## oxygen interstitial (O_i) in low-density amorphous InGaZnO4, density 5.24 g/cc, charge -1, with O bonded to Ga at 1.94 Å, Zn at 2.00 Å, In at 2.29 Å
DFT-r2SCAN results
remark: a learned potential made the glass; a lower form of another sort isn't counted
Bader charge of that O: -1.00 e